The point defect Al_Zr in Cu4Zr7S16 (R3m, no. 160) (position 3a, x/a = 0, y/b = 0, z/c = 0.81) was studied in r2SCAN with HSE06 band edges (remark: further charges may be stable), where its (-1/+1) transition level above the valence band equals 0.07 eV and its (-1/+1) transition level below the conduction band equals 1.02 eV. Within r2SCAN+rVV10 with HSE06 band edges, N on Te's site in BiSbTe3 (P2/m) (site 2n at 0.28 0.5 0.36) is found to have a (-1/0) acceptor level above the valence band of 0.00 eV and a (-1/0) acceptor level below the conduction band of 0.63 eV. Within HSE06, a (100)-oriented defect chalcopyrite ZnIn2Se4 surface (terminated by Se over Se and ZnIn2, from the bulk band edges) is found to have an ionization potential of 6.91 eV. a (001)-oriented LaAu3In4 surface (P4/mmm, no. 123) (terminated by Au over 2 In) was studied in r2SCAN, where its work function φ equals 4.56 eV. Within r2SCAN+rVV10 with HSE06 band edges, Se on S's site in Ba4SeS3 (Cmmm) (site 4e at 0.25 0.25 0) is found to have a number of unpaired electrons in the +1 charge state of 1 and a number of unpaired electrons in the 0 charge state of 0.00. Within HSE06, the (010) surface of AgAuF5 (P-1) (ending in half a plane of Au over F, from the bulk band edges) is found to have an electron affinity χ of 7.11 eV. The point defect W_i in cubic Sc2O3 (Ia-3, no. 206) was studied in HSE06 (remark: further charges may be stable), where its (+5/+6) transition level above the valence band equals 1.47 eV, its (+5/+6) transition level below the conduction band equals 4.25 eV, its (+4/+5) transition level above the valence band equals 1.81 eV, its (+4/+5) transition level below the conduction band equals 3.91 eV, its (+3/+4) transition level above the valence band equals 2.26 eV and its (+3/+4) transition level below the conduction band equals 3.45 eV. Within HSE06, the F_O-As_Si complex in low quartz (SiO2) is found to have a metastable (+1/+2) double donor level above the valence band of 1.83 eV, a metastable (+1/+2) double donor level below the conduction band of 5.95 eV, a metastable (0/+1) donor level above the valence band of 1.73 eV, a metastable (0/+1) donor level below the conduction band of 6.05 eV, a metastable (-1/0) acceptor level above the valence band of 7.50 eV and a metastable (-1/0) acceptor level below the conduction band of 0.28 eV.